Computed values

1. ordered AlSb0.125As0.875 (F-43m), manganese at the aluminum position (Mn_Al), ordered alloy, 16e, local environment 3As+1Sb, average bond 2.49 Å: HSE d_min(Mn–As), q = 0 2.49 Å, displacement of Mn from the lattice site in charge state 0 0.16 Å, d_min(Mn–As), q = -1 2.51 Å, displacement of Mn from the lattice site in charge state -1 0.14 Å